DFT results

Hf3SnS8 (P-3m1), +3% biaxial strain in the (0001) plane by PBE+D3(BJ) (remark: doubtful) -> energy relative to the unstrained structure 18.72 meV per atom
CoNi3GeSi3 (Pm), +1% biaxial strain in the (010) plane by GFN1-xTB (tight binding) (remark: doubtful: it relaxed to a cell whose proportions differ from the given one's by over 8%) -> energy relative to the unstrained structure 0.935 meV per atom, mean in-plane stress (negative in compression) 1.250 GPa
CdHg4Te5 (I-4m2), +1.5% biaxial strain in the (100) plane by PET-OMat-S+D3(BJ) (machine-learned potential) -> energy relative to the unstrained structure 3.193 meV per atom, mean in-plane stress (negative in compression) 0.958 GPa
MgFeClBr3, sheet, +4% uniaxial strain in its plane, at right angles to a shortest lattice vector by PET-OMat-S (machine-learned potential) -> energy relative to the unstrained structure 5.959 meV per atom, uniaxial membrane stress (negative in compression) 1.112 N/m
SiGe (P2_1/m), -2.4% biaxial strain in the (001) plane by GFN1-xTB (tight binding) -> energy relative to the unstrained structure 12.74 meV per atom, mean in-plane stress (negative in compression) -3.573 GPa
Li2TiMoO6 (R3), -3% biaxial strain in the (11-20) plane by PET-OMAD-S+D3(BJ) (machine-learned potential) -> energy relative to the unstrained structure 14.83 meV per atom, mean in-plane stress (negative in compression) -8.489 GPa
ThRu2 (Fd-3m), +1% biaxial strain in the (001) plane by DFT-PBEsol -> energy relative to the unstrained structure 0.237 meV per atom, mean in-plane stress (negative in compression) 0.357 GPa
Ba2TiSnO6 (P4/mmm), -1.6% biaxial strain in the (100) plane by DFT-r2SCAN -> energy relative to the unstrained structure 7.596 meV per atom, mean in-plane stress (negative in compression) -5.849 GPa